DFT results

| formula | space group | system | functional | DOS near EF (about ±0.4 eV) [states/eV per atom] |
|---|---|---|---|---|
| Zr10Ti2PdIn3 | Pmm2 | far pair | r2SCAN+SOC | 1.042 |
| MgRhCuSn | F-43m | point defect In_Sn, 7.69% In | PBEsol | 0.416 |